First-principles data

We ran transition-state theory on rev-vdW-DF2//r²SCAN+rVV10 on the reaction [C2H3O2]* + Ru(EtCp)(dmpd) → dmpd* + [C2H3O2]Ru(EtCp)* (Ru(EtCp)(dmpd) = (2,4-dimethylpentadienyl)(ethylcyclopentadienyl)ruthenium) at a full inhibitor layer of acetic acid (bound by AcOH → C2H3O2* + ½ H2; 5.6 per nm²), less one molecule per cell, on bare TiN(100) (1.78 nm² cell, gas at 10 Pa) (remark: not checked against measurements; from a constrained structure, not a true saddle; the final products' energy is unknown; with estimated vibrations) and found that its log10 of the site-normalized net reaction rate in s⁻¹ at 150 °C, with competing channels neglected is -44.4, its log10 of the site-normalized net reaction rate in s⁻¹ at 250 °C, with competing channels neglected is -36.2 and its log10 of the site-normalized net reaction rate in s⁻¹ at 350 °C, with competing channels neglected is -30.6. When the reaction [C2H5S]* + HfCp(NMe2)3 → NMe2* + [C2H5S]Hf(C5H5)(NMe2)2 (HfCp(NMe2)3 = (cyclopentadienyl)tris(dimethylamido)hafnium) at a full inhibitor layer of ethanethiol (bound by EtSH → C2H5S* + ½ H2; 6.1 per nm²) on pristine W(110) (cell footprint 1.48 nm², gas pressure set to 10 Pa) is calculated with transition-state theory on rev-vdW-DF2//r²SCAN+rVV10 (remark: not checked against measurements; from a constrained structure, not a true saddle; the final products' energy is unknown; with estimated vibrations), the log10 of the site-normalized net reaction rate in s⁻¹ at 150 °C, with competing channels neglected is -79.4, the log10 of the site-normalized net reaction rate in s⁻¹ at 250 °C, with competing channels neglected is -65.6 and the log10 of the site-normalized net reaction rate in s⁻¹ at 350 °C, with competing channels neglected is -56.2. We ran transition-state theory on r²SCAN+rVV10 on the reaction [C2H2N3]* + HfCp(NMe2)3 → NMe2* + [C2H2N3]Hf(C5H5)(NMe2)2 (HfCp(NMe2)3 = (cyclopentadienyl)tris(dimethylamido)hafnium) at a full inhibitor layer of 1,2,4-triazole (bound by triazole + NH2* → C2H2N3* + NH3; 3.4 per nm²) on amorphous Si3N4 with 4.3×10¹⁴ cm⁻² NH2 and 4.3×10¹⁴ cm⁻² NH (cell footprint 1.16 nm², gas pressure set to 10 Pa) (remark: not checked against measurements; from a constrained structure, not a true saddle; its edge-sharing tetrahedra may be unusually reactive; one patch of a glass that a learned potential made; the separated products may be too high; the slab has a lower form; with estimated vibrations) and found that its log10 of the site-normalized net reaction rate in s⁻¹ at 150 °C, with competing channels neglected is -7.9, its log10 of the site-normalized net reaction rate in s⁻¹ at 250 °C, with competing channels neglected is -7.2 and its log10 of the site-normalized net reaction rate in s⁻¹ at 350 °C, with competing channels neglected is -6.6. We ran transition-state theory on HSE06-D3(BJ)//r²SCAN+rVV10 on the reaction Mo(CO)6 → Mo(CO)5* + CO at a full inhibitor layer of HCOOH (bound by HCOOH + OH* → CHO2* + H2O; 4.5 per nm²) on amorphous Al2O3 with 7.2 OH/nm² (cell footprint 1.11 nm², gas pressure set to 10 Pa) (remark: not checked against measurements; from a constrained structure, not a true saddle; one patch of a glass that a learned potential made; the slab has a lower form; with estimated vibrations) and found that its log10 of the site-normalized net reaction rate in s⁻¹ at 150 °C, with competing channels neglected is -21.6, its log10 of the site-normalized net reaction rate in s⁻¹ at 250 °C, with competing channels neglected is -17.4 and its log10 of the site-normalized net reaction rate in s⁻¹ at 350 °C, with competing channels neglected is -14.6.